Q: What does DFT (PBEsol) give for orthorhombic NbTa₂TiO₈ (space group Pmm2, no. 25)?
A: The volume per atom is 17.1 Å3/atom.